Calculated properties

Formula & Space group & Case & Theory & Remark & Result \\
\hline
zirconium(IV) sulfide & - & two-dimensional structure, in-plane strain: +2%, biaxial & PBEsol & without LO-TO splitting & top zone-centre optical mode 327 1/cm \\
orthorhombic Au1 Rb1 Se1 & Cmcm, #63 & (001) plane strained biaxially by +1.5% & GW (G₀W₀@PBE) & - & calculated band-gap energy 2.86 eV \\
GeSn5N8 & Pm & - & LDA & - & calculated band-gap energy 0.43 eV \\
WPtS2Se2 & C2/m & - & rev-vdW-DF2 & - & calculated band-gap energy 0.00 eV \\